DFT results

r2SCAN+rVV10 gives rhombohedral NaGe3SbTe5 [R3m, no. 160] a formation energy of -0.23 eV per atom.